Crystal & Space group & Case & Method & Volume per atom [Å³ per atom] \\
\hline
Heusler TaNi$_2$Al & - & - & r²SCAN & 13.1 \\
MgNbFeCo & P4/mmm & 2 + 2 superlattice & DFT-LDA & 12.8 \\